Simulation summary

PBE run on sodium silver oxide (NaAgO) in #216 (remark: without LO-TO splitting) finished: top optical phonon = 223 cm⁻¹
PBE run on gallium aluminum nitride (GaAlN2) in #156, -1% equibiaxial strain in (0001) (remark: without LO-TO splitting) finished: top optical phonon = 762 cm⁻¹
PET-OMat-S (machine-learned potential) run on niobium disulphide, nanosheet (remark: without LO-TO splitting) finished: top optical phonon = 374 cm⁻¹
PET-OMat-S (machine-learned potential) run on Cr2NCl in #156 (remark: without LO-TO splitting) finished: top optical phonon = 639 cm⁻¹
PBE run on potassium silver fluoride (K2AgF3) in #164 (remark: without LO-TO splitting) finished: top optical phonon = 273 cm⁻¹
SevenNet-0+D3(BJ) (machine-learned potential) run on calcium strontium tin fluoride (Ca2SrSnF8) in #99 (remark: without LO-TO splitting) finished: top optical phonon = 490 cm⁻¹
CHGNet 0.3.0 (machine-learned potential) run on In3GaSe4 in I-42m, -0.5% biaxial strain in the (001) plane (remark: without LO-TO splitting) finished: top optical phonon = 190 cm⁻¹
PBEsol run on calcium titanium tin oxide (Ca2TiSnO6) in #87, constrained to the Sr2TiSnO6 lattice (remark: without LO-TO splitting) finished: top optical phonon = 738 cm⁻¹
PET-OMat-S (machine-learned potential) run on Hg2SSe in P3m1, +2% uniaxial strain along [0001], other dimensions held (remark: without LO-TO splitting) finished: top optical phonon = 215 cm⁻¹
PET-MAD-S 1.6 (machine-learned potential) run on cadmium hafnium molybdenum oxide (CdHfMoO6) in #149 (remark: without LO-TO splitting) finished: top optical phonon = 754 cm⁻¹
PBEsol run on α-rhombohedral boron, applied [1-100]–[0001] shear of +3.6% (remark: without LO-TO splitting) finished: top optical phonon = 1196 cm⁻¹
r2SCAN run on thallium indium phosphide (TlInP2) in #160 (remark: without LO-TO splitting) finished: top optical phonon = 317 cm⁻¹
rev-vdW-DF2 run on LiInO2 in P4/mmm, at 10 GPa (remark: without LO-TO splitting) finished: top optical phonon = 722 cm⁻¹
LDA run on InAlPAs in R3m (remark: without LO-TO splitting) finished: top optical phonon = 385 cm⁻¹
PBE run on Sn3Ge3Pb4 in #44 (remark: without LO-TO splitting) finished: top optical phonon = 204 cm⁻¹
PBE run on CdBeSeTe in P3m1 (remark: without LO-TO splitting) finished: top optical phonon = 487 cm⁻¹